First-principles data

compound & symmetry & functional & result \\
\hline
Ta3Ni4Si4 & Immm & r2SCAN & elastic stiffness C44 94.2 GPa; elastic stiffness C55 105 GPa; elastic stiffness C66 150 GPa \\
Ni7Si8 & P2/m & r2SCAN & elastic stiffness C46 -0.8 GPa \\